Computed values

compound & symmetry & functional & remark & hole conductivity effective mass (directional harmonic mean) [m₀] \\
\hline
LiYbS2 & R-3m & r2SCAN & 4f levels left out & 0.859 \\